Simulation summary

B2 ruthenium monosilicide by r2SCAN + SOC (remark: not checked against measurements) => squared free-carrier (Drude) plasma energy 31.0 eV²
CaC2-type yttrium dicarbide by r2SCAN + SOC (remark: not checked against measurements) => squared Drude plasma frequency (ħω_p)² along a 41.0 eV², squared Drude plasma frequency (ħω_p)² along c 63.7 eV²